| Formula | System | Method | Remark | Result |
|---|---|---|---|---|
| IrO2 adsorbed on Ir(111) | - | rev-vdW-DF2 | this method missed its lab check | chemisorption or physisorption energy (negative if bound) -4.18 eV; formation energy referenced to solid Ir and gas-phase H2O and H2 2.11 eV |
| fourth transition state in the aqueous cleavage of the Si-Si bond of SiH2(OH)-SiF3 (a cluster model of silicon) by water | 3 further explicit waters, in pure water, associative path; at this point: 2 H transfers | B3LYP-D4/C-PCM | - | interatomic distance r(Si-Si) for the bond to the departing group 4.020 Å; abs(ν_imag) 1056 cm^-1 |